Compound, Symmetry, System, Method, Remark, Computed Eg^dir [eV]
rhombohedral In2 O5 Zn2, "R3m, #160", "(11-20)-oriented surface, d_slab = 5.2 Å", DFT-HSE06, -, 2.261
rhombohedral Bi2 Po2 S1, "R-3m, #166", "atomically thin sheet, 2-layer slab", SG4, -, 0.527
monoclinic Bi2 Sb2 Se3 Te3, "P2/m, #10", "atomically thin sheet, 2-layer slab", DFT-r2SCAN, -, 0.476
rhombohedral Pb2O3 (dilead trioxide), "R-3, #148", "(11-20)-oriented surface, d_slab = 5.8 Å", DFT-HSE06, -, 2.303
trigonal Al1 As2 In3 Sb2, "P3m1, #156", "(11-20)-oriented surface, d_slab = 4.4 Å", DFT-PBEsol, -, 1.573
orthorhombic Br1 F3 Pd1 Rb2, "Amm2, #38", "(110)-oriented surface, d_slab = 3.6 Å", HISS, "doubtful: the cells may differ in a second way, such as a distortion that only some of them made, so their differences needn't come from the stated change", 5.038
monoclinic Bi1 Lu1 O4, "C2/c, #15", -, DFT-PBEsol, -, 0.591
orthorhombic K2 Pd3 Te4, "Fmmm, #69", "(001)-oriented surface, d_slab = 20.2 Å", HSEsol, -, 1.178
monoclinic Li1 Na1 Se2 Zn1, "C2/m, #12", "(110)-oriented surface, d_slab = 15.2 Å", DFT-r2SCAN, -, 2.369
monoclinic Cs2 F7 Pa1, "C2/c, #15", "(001)-oriented surface, d_slab = 7.0 Å", DFT-HSE06, -, 6.715
orthorhombic Cd1 Te3 Zn2, "Imm2, #44", "(010)-oriented surface, d_slab = 19.7 Å", HISS, -, 2.450
MgCd2Zn2S5, Imm2, "(100) surface, 7.9 Å film", DFT-r2SCAN, -, 2.447